First-principles data

compound; space group; system; functional; surface energy [J/m²]
HgTeSe2; #138; (102) slab; r2SCAN+rVV10; 0.21